Cd3Hg5S7Se (space group P3m1) by DFT (LDA) -> volume 24.4 Å3/atom
HfFeSi (space group P4/nmm) by HISS (remark: without LO-TO splitting) -> highest phonon wavenumber at q = 0 (without LO–TO splitting) 429 cm-1
ordered GaAs0.5Sb0.5 (space group Aem2) by DFT (r2SCAN) -> ΔE vs. I-42d order 2.457 meV atom⁻¹
W2CoNi4Cu (space group P4/mmm) by PBEsol+DMFT -> maximum long-time d-shell magnetic moment in the paramagnetic phase 0.302 μ_B, largest instantaneous d-shell moment m_inst 1.492 μ_B, effective mass enhancement 1.211
Y2ScZn6Al6 (space group Fmmm), -2.4% [001] uniaxial strain by hybrid DFT (HSE06) -> volume 17.9 Å3/atom
Ti3Fe4Ga (space group P4/mmm), (001) in-plane biaxial strain of +3% by AM05 -> calculated band-gap energy 0.00 eV
PdV2S6 (space group C2/m) by r2SCAN+D3(BJ) -> density 4.275 g cm⁻³, ⟨dNN⟩ 2.341 angstrom, unit-cell edge length a 12.34 angstrom, unit-cell parameter b 3.279 angstrom, cell parameter along the c axis 7.928 angstrom, interaxial angle β in the conventional cell 104.0 °
ZrPdSi (space group Pnma) by DFT (r2SCAN) -> distance from silicon to the furthest atom in its first coordination sphere 2.835 angstrom
MnFeCo3PtNi2 (space group P2/m) by DFT (r2SCAN) -> net spin moment 1.70 Bohr magnetons per atom
Cd5Zn2Te7 (space group R3m) by Stillinger-Weber (force field) -> Hill shear modulus 20.05 GPa, VRH Young's modulus 52.54 GPa, elastic constant C11 78.71 GPa, elastic constant C12 33.89 GPa, elastic constant C13 29.27 GPa, elastic constant C33 73.57 GPa
TaPb2 (space group P6222) by BLYP -> near-Fermi-level density of states (DOS, window half-width ≈ 0.2 eV) 0.511 states/eV per atom
Ba4CuAgSi6 (space group Fmm2) by hybrid DFT (HSE06) -> near-Fermi-level density of states (DOS, window half-width ≈ 0.4 eV) 0.211 states/eV per atom
CrCoPt6 (space group P4mm), (001) in-plane biaxial strain of +1% by HSEsol -> net spin moment 0.00 Bohr magnetons per atom
C3H9ClSi (space group P21/m), under +3.6% shear between [001] and [010] by r2SCAN+D3(BJ) -> CBM effective mass 0.54 m_e
Y4CPb2 (space group I4/mmm) by DFT (PBEsol) -> bulk modulus B 69 GPa
RbTe (space group Pbam), +1.6% [100] uniaxial strain by DFT (PBEsol) -> frequency of the lowest Γ-point optical mode (negative values denote imaginary frequencies) 17.97 cm-1